Compound	Theory	Remark	k$_{ex}$,down per path (T = 25 °C) [s⁻¹]
one Ta adatom at the triangular-microfaceted B step of the Hf(0001) surface	transition-state theory on RPBE with PBEsol's prefactor	the same calculation in r2SCAN+rVV10 missed its lab check on barriers; the adatom is metastable, as it's lower once it enters or rearranges the surface; the prefactor is assumed, and may be tenfold off	5e+10